Simulation summary

Calculations on a neutral lithium antisite on the rhenium site in LiNbO3-type LiReO$_3$ (simulation box of 40 atoms) with r2SCAN+SOC yield an average DOS within approximately ±0.4 eV of the Fermi level of 0.322 states/eV per atom.

Calculations on W substituting for Ti (site 2 of 2) in ZrTi4N2 (R-3m) (1 in 16) with PBEsol yield an average DOS within approximately ±0.4 eV of the Fermi level of 0.875 states/eV per atom.

Calculations on Au$_3$Ag (I4/mmm, #139) with HISS yield an average DOS within approximately ±0.4 eV of the Fermi level of 0.217 states/eV per atom.

Calculations on Hf$_7$TiIr$_4$ (Imma, #74) (middle impurity pair) with HSE06 yield an average DOS within approximately ±0.4 eV of the Fermi level of 0.618 states/eV per atom.